First-principles data

Compound	Symmetry	System	Method	Remark	Result	observed
ordered HfS1.5Te0.5	No. 156	-	DFT (LDA)	-	formation energy -1.47 eV/atom	-
InPSeZn	No. 160	-	AM05	doubtful: it includes the strain energy of another functional's geometry	formation energy -0.43 eV/atom	-
Cs2MgSi	No. 63	-	PET-OMat-S (machine-learned potential)	-	volume 42.9 Å3/atom	-
BiZr	No. 198	-	DFT (PBEsol)	-	formation energy -0.48 eV/atom	-
BaYAg4	F-43m	-	r2SCAN-L	-	electronic density of states near the Fermi level (within about 0.2 eV) 0.779 states/eV per atom	-
GaMnRhRu	No. 160	pressure: 6 GPa	hybrid DFT (HSE06)	-	volume 13.2 Å3/atom	-
Cu8Ru	No. 139	-	r2SCAN+SOC	-	formation energy 0.13 eV/atom	-
CdHgO6Zn4	No. 156	-	HLE16	-	hole effective mass (harmonic mean over directions) 1.431 mₑ	-
gold trichloride	No. 14	-	HSE06+D3(BJ)	doubtful	hole effective mass (harmonic mean over directions) 2.535 mₑ	-
AgSnZr	No. 189	-	DFT (r2SCAN)	doubtful	electronic density of states near the Fermi level (within about 0.2 eV) 0.546 states/eV per atom	-
AuGa6La	No. 123	+3% isotropic strain within the (001) plane	DFT (r2SCAN)	-	unit-cell parameter a 4.651 Å; lattice parameter c 7.542 Å; ρ 7.675 g/cc; average nearest-neighbor distance ⟨d_NN⟩ 2.678 Å; minimum first-shell distance around La 3.370 Å; longest La–X distance (X = first-shell neighbor) 3.507 Å	-
La2Cr2C3	C2/m	-	DFT (PBEsol)	-	electronic density of states near the Fermi level (within about 0.2 eV) 0.615 states/eV per atom	-
FeNi3	No. 47	-	PET-OMat-S (machine-learned potential)	-	elastic-constant Debye temperature T_D 478.4 K	FeNi3 (phase not stated): Debye temperature 400 K (calorimetric, approximate value, specific heat)
Co4Ni4N	I4/mmm	-	hybrid DFT (HSE06)	-	theoretical E_gap 0.00 eV	-
Br3IrTe6	No. 167	uniaxial [0001] strain of +0.75%	DFT (LDA)	-	theoretical direct band gap 1.100 eV	-
Ba3Sc2Cr2As2O5	I4/mmm	-1% biaxial strain in the (100) plane	DFT (PBEsol)	-	theoretical E_gap 0.00 eV	-
In4GaScSb6	Pmm2	-	hybrid DFT (HSE06)	-	theoretical E_gap 0.77 eV	-
AgBa2CuSb2	No. 187	uniaxial [11-20] strain of +1%	hybrid DFT (HSE06)	-	volume 31.0 Å3/atom	-
AlNbNi4	No. 216	-	DFT (r2SCAN)	-	volume 12.2 Å3/atom	-
CuPdSr4Zn2	No. 189	-	PET-OMat-S (machine-learned potential)	-	shear sound speed (polycrystalline) 2.006 km s⁻¹; elastic-constant Debye temperature T_D 205.1 K	-
A15 niobium metal	-	-	DFT (PBEsol)	-	Poisson's ratio (Hill) 0.491; longitudinal wave velocity of the polycrystalline aggregate 4.594 km s⁻¹; shear sound speed (polycrystalline) 0.622 km s⁻¹; elastic-constant Debye temperature T_D 81.02 K	Nb (Im-3m): longitudinal speed of sound 5.068 km/s (293 K), transverse speed of sound 2.1 km/s (polycrystal, 293 K); Nb (bcc, Im-3m): Poisson's ratio 0.39, Debye temperature 275 K (298 K)
Co3Rh2	No. 69	pressure: 5 GPa	DFT (PBEsol)	-	magnetic moment 1.17 Bohr magnetons per atom	-
Ag2GaPd4Zn	No. 123	-	hybrid DFT (HSE06)	-	formation energy -0.55 eV/atom	-
GeH2Sr3	No. 63	-	DFT (PBEsol)	-	VRH shear modulus G 19.31 GPa; polycrystalline Young's modulus (Hill) 47.67 GPa; Poisson's ratio (Hill) 0.235; longitudinal wave velocity of the polycrystalline aggregate 3.832 km s⁻¹; shear sound speed (polycrystalline) 2.256 km s⁻¹	-
CuNi3Pt4	No. 123	-	DFT (PBEsol)	-	magnetic moment 0.40 Bohr magnetons per atom	-
GeO8Sb2Sr	No. 12	-	DFT (PBEsol)	-	volume 14.2 Å3/atom	-
GeRuSm	No. 129	-	N12	-	theoretical E_gap 0.00 eV	-
Ag2AlBaSe4	No. 23	-	PET-OMat-S (machine-learned potential)	-	compression modulus 38 GPa	-
Ca8Co	No. 225	uniaxial [110] strain of -1.5%	PET-OMAD-S (machine-learned potential)	-	volume 36.2 Å3/atom	-
zirconium diselenide	No. 186	-	HSE06+D3(BJ)	-	compression modulus 43 GPa	-
CoNiPt	No. 156	+3% isotropic strain within the (11-20) plane	PET-OMat-S (machine-learned potential)	-	volume 13.3 Å3/atom	-
pyrite-type N2Si	-	uniaxial [001] strain of +1.2%	DFT (PBEsol)	-	volume 7.4 Å3/atom	-